Computed values

According to PET-OMat-S (machine-learned potential), trigonal TiNb$_2$MoN$_4$ in #164 (-1% biaxial strain parallel to (0001)) has an atomic volume of 10.4 Å³/atom. According to DFT (PBEsol), Ba3Zr2TiO9 in P4/mmm has a formation energy per atom of -3.30 eV per atom.